Computed values

When a C atom (in a molecule with no bond to the surface; bonded to 3 H and N; one of 8 alike) of intact adsorbed Sn(NMe2)4 on amorphous SiO2 with 4.1 OH per nm² (coverage 0.69 per nm²) is calculated with r²SCAN ΔSCF on r²SCAN+rVV10 geometries (remark: not checked against measurements; one small patch, and a learned potential made the glass; the surface is metastable, as it has a lower form; at best metastable, as a reacted form is lower), the C 1s binding energy shift with respect to C bound to 3 H and one N in gas-phase TDMASn is 0.58 eV, the initial-state C 1s binding-energy shift vs. C bound to 3 H and N in gas-phase TDMASn is 1.04 eV and the final-state (screening) part of the C 1s shift (relative to C bonded to 3 H and N in gaseous Sn(NMe2)4) is -0.46 eV.

We ran r²SCAN ΔSCF on r²SCAN+rVV10 geometries on a C atom (in C14H16Ru; bonded to 2 C and Ru, and to Ru of the surface) of reacted Ru(EtCp)2 (split into C14H16Ru (on Ru) and 2 × H (on Ru)) on pristine ruthenium (0001) substrate (coverage 0.99 × 10¹⁴ cm⁻²) (remark: not checked against measurements; other products may be lower) and found that its C 1s core-level shift (CLS), vacuum-aligned by adding the adsorbate-free surface's work function, referenced to C bonded to H, 2 C and Ru in an isolated Ru(EtCp)2 molecule (heavy-neighbour distances 1.43, 1.43 and 2.18 Å) is -0.70 eV, its initial-state part of the C 1s shift (relative to C bonded to H, 2 C and Ru in gaseous Ru(EtCp)2, 1.43, 1.43 and 2.18 Å from its heavy neighbours, after adding the adsorbate-free surface's work function) is 1.88 eV and its final-state (screening) part of the C 1s shift (relative to C bonded to H, 2 C and Ru in gaseous Ru(EtCp)2, 1.43, 1.43 and 2.18 Å from its heavy neighbours, after adding the adsorbate-free surface's work function) is -2.58 eV.

We ran r²SCAN ΔSCF on r²SCAN+rVV10 geometries on a C atom (in CH3; bonded to 3 H, and to Si of the surface) of reacted AlMe2Cl (split into CH3AlClF (with F from the slab, on F) and CH3 (on Si)) on F-terminated Si(100)-(2×1) (one F per dimer atom) (coverage 0.85 × 10¹⁴ cm⁻²) (remark: not checked against measurements; other products may be lower) and found that its C 1s XPS chemical shift vs. gas-phase Al(CH3)2Cl (its C bonded to 3 H and Al) is 0.05 eV, its initial-state part of the C 1s shift (relative to C bonded to 3 H and Al in gaseous AlMe2Cl) is 1.94 eV and its final-state (screening) part of the C 1s shift (relative to C bonded to 3 H and Al in gaseous AlMe2Cl) is -1.89 eV.

When a C atom (in C2H6Al; bonded to 3 H and Al, and to Hf of the surface) of reacted AlMe3 (split into C2H6Al (on Hf and O) and CH3 (on Hf)) on clean monoclinic HfO2(001) surface (coverage 0.95 × 10¹⁴ cm⁻²) is calculated with PBEsol ΔSCF on r²SCAN+rVV10 geometries (remark: not checked against measurements; the surface is metastable, as it has a lower form; other products may be lower), the C 1s binding energy shift relative to C bonded to 3 H and Al in gas-phase trimethylaluminum is -0.36 eV.

We ran r²SCAN ΔSCF on r²SCAN+rVV10 geometries on a C atom (bonded to 3 H and C; C-C 1.48 Å) of intact adsorbed acetone on clean α-Al2O3(0001) slab (coverage 0.73 × 10¹⁴ cm⁻²) (remark: not checked against measurements) and found that its core-level C 1s binding-energy shift (relative to C bonded to 3 H and C in gaseous acetone) is -0.21 eV, its initial-state part of the C 1s shift (relative to C bonded to 3 H and C in gaseous acetone) is 0.86 eV and its final-state (screening) part of the C 1s shift (relative to C bonded to 3 H and C in gaseous acetone) is -1.07 eV.